First-principles data

- ScZr3Fe in Pnma: r²SCAN average QTAIM atomic volume of Sc 14.9 Å3, average QTAIM atomic volume of Zr 22.9 Å3, average QTAIM atomic volume of Fe 23.1 Å3
- monoclinic Sn₆PSe₃S₂ in #12: r²SCAN+rVV10 average QTAIM atomic volume of Sn 22.2 Å3, average QTAIM atomic volume of P 25.4 Å3, average QTAIM atomic volume of Se 28.9 Å3, average QTAIM atomic volume of S 26.0 Å3